DFT results

With r²SCAN, we obtain for HfVAl (Cmcm, orthorhombic) a N(EF) of 0.55 per eV per atom.

Calculations on Zr4FePd (P4/mcc, tetragonal) with r²SCAN yield a N(EF) of 1.10 per eV per atom.

Calculations on NbRuB (Pmma, orthorhombic) with r²SCAN yield a N(EF) of 0.52 per eV per atom.

Calculations on TaNb3C4 (Cmmm) with r²SCAN yield a N(EF) of 0.33 per eV per atom.

With r²SCAN, we obtain for Ba2CuGeSi2 (Fmmm, orthorhombic) a N(EF) of 0.16 per eV per atom.

With r²SCAN, we obtain for LaNiRuSi2 (I-4m2, tetragonal) a N(EF) of 0.45 per eV per atom.

With r²SCAN, we obtain for IrZn8 (I4/mmm) a N(EF) of 0.25 per eV per atom.

Calculations on CaMg5Ga2 (Immm, orthorhombic) with r²SCAN yield a N(EF) of 0.35 per eV per atom.

Calculations on Sc5RhZn4 (P4/mmm, tetragonal) with r²SCAN yield a N(EF) of 0.70 per eV per atom.

Calculations on Y2PdAl3 (P6_3/mmc, hexagonal) with r²SCAN yield a N(EF) of 0.63 per eV per atom.

Calculations on ZrCuAuIn (F-43m) with r²SCAN yield a N(EF) of 0.33 per eV per atom.

Calculations on Sc2TaGe2 (P4/mbm, tetragonal) with r²SCAN yield a N(EF) of 0.35 per eV per atom.

With r²SCAN, we obtain for YZr3 (Cmcm, orthorhombic) a N(EF) of 0.64 per eV per atom.

With r²SCAN, we obtain for HfZrNb2 (Cmm2) a N(EF) of 1.37 per eV per atom.

With r²SCAN, we obtain for TmPd2Si (Pnma, orthorhombic) a N(EF) of 0.31 per eV per atom.

With r²SCAN, we obtain for SrAu2ZnIn (I-4m2, tetragonal) a N(EF) of 0.48 per eV per atom.

Calculations on Nb3Co8Zn (R3m) with r²SCAN yield a N(EF) of 1.13 per eV per atom.

Calculations on CeAl (Cmcm, orthorhombic) with r²SCAN yield a N(EF) of 0.86 per eV per atom.

Calculations on NiFe2Se4 (Cm) with r²SCAN yield a N(EF) of 0.45 per eV per atom.

With r²SCAN, we obtain for YMgCo2Ni2 (Imm2) a N(EF) of 0.43 per eV per atom.

With r²SCAN, we obtain for BaCa2Zn2 (Cmmm, orthorhombic) a N(EF) of 0.84 per eV per atom.

With r²SCAN, we obtain for La2NiPt3Ge4 (P-4m2, tetragonal) a N(EF) of 0.58 per eV per atom.

Calculations on HfZr2InC (P4/mmm) with r²SCAN yield a N(EF) of 0.46 per eV per atom.

With r²SCAN, we obtain for OsGe2 (C2/m) a N(EF) of 0.091 per eV per atom.